DFT results

formula & symmetry & system & theory & remark & result \\
\hline
reaction Sc(cyclo[C(CH2)CHCHCHCH])* → Sc* + cyclo[C(CH2)CHCHCHCH]* on Al/Sc-terminated Al3Sc(111) precovered with 12.1 N per nm² & - & supercell area of 1.16 nm² & optB88-vdW//rev-vdW-DF2 & the same calculation in rev-vdW-DF2 missed its lab check on clean surfaces' barriers; the surface itself rearranges; the layer rearranges into a higher form than its reference, and a lower one may exist; the layer rearranges into a lower form than its reference; the layer has a lower arrangement that the search missed; counts from the reactant's rearranged layer; the top may be too high, as its layer is in a higher form than the reactant's; may include a further rebuilding of the surface & reverse barrier height, E$_{b}$,rev, from products at infinite separation on the surface 2.70 eV \\
CH$_{2}$OH(a) → CHOH(a) + H(a) on the Ru(0001) surface with a preadsorbed oxygen density of 3.9 atoms/nm² & - & supercell area of 1.02 nm² & rev-vdW-DF2 & - & stretched C-H bond length in the TS geometry (bond breaking) 1.60 Å; ν$_{imag}$ of the transition state (magnitude, slab frozen) 806 cm-1; Bader charge on the adsorbate in the transition state (net) -0.26 e; ZPE(TS) − ZPE(reactant state) -0.15 eV \\
cluster of 2 Rh atoms on freestanding single-layer MoS$_{2}$ with one S vacancy per 16 top-layer S sites & - & most stable structure located, not reacted with the substrate & GGA-PBEsol & the same calculation in r2SCAN+rVV10 missed its lab check & E$_{form}$ per atom (vs. bulk metal) 1.61 eV; energy released per atom on forming the adsorbed cluster from free gas-phase atoms (positive if exothermic) 5.06 eV \\
wurtzite GaN & No. 186 & interstitial O atom, overall spin moment 1 μB when the defect charge is +1, 0 μB when it is 0 & HSE06 + one-dimensional multiphonon theory & the same atoms are lower as another defect; such values missed their lab check badly, and real capture can be far faster & direct multiphonon hole capture cross-section at 300 K, charge state 0 5.6e-15 cm²; direct multiphonon hole capture cross-section at 150 K, charge state 0 9.2e-15 cm²; direct multiphonon hole capture cross-section at 450 K, charge state 0 4e-15 cm²; direct multiphonon hole capture coefficient at 300 K for the defect in charge state 0 5.6e-08 cm³/s; E$_{a}$(σ$_{p}$) near 300 K, q = 0 before capture -0.02 eV \\